Simulation summary

- orthorhombic MgNpO4 (Cmmm): r2SCAN+U d_NN(Np–O) 1.92 Å, d_NN(Mg–O) 2.03 Å
- triclinic C10H8ClCuN2S (P-1): HSE06 calculated minimum vertical gap between the valence and conduction bands 2.44 eV, calculated band gap in the presence of spin-orbit coupling 2.36 eV